First-principles data

Within r2SCAN+rVV10 with HSE06 band edges, CaIn2P2(0001) (P6_3/mmc) contacted by RuO2(101) (P4_2/mnm) (remark: this method failed a lab check: a barrier's change between two metals on one substrate) is found to have a Schottky barrier height for electrons of 1.13 eV and a Schottky barrier height for holes of 0.01 eV.
Within r2SCAN+rVV10, double-layer ThTe2I2 (remark: this method failed a lab check: work of separation) is found to have an interlayer separation energy of 0.216 J m-2.
N incorporated on Ge or Si sites at the boundary between the Si0.75Ge0.25 layer and the underlying Si(001) (impurity sheet density 1.69×10¹⁴ cm⁻²) was studied in DFT-r2SCAN (remark: another sort of site lies lower; the alloy is an ordered stand-in; a nearly equal site gives another shift), where its site energy when replacing germanium in the interior of Si0.75Ge0.25, with the main interface site taken as zero equals 0.02 eV.
Within r2SCAN+rVV10 with HSE06 band edges, the InAs(110) (F-43m)/GeSe(001) (Pnma) heterojunction is found to have a barrier height for holes going from InAs to GeSe of -0.22 eV and a barrier height for electrons going from GeSe to InAs of -1.26 eV.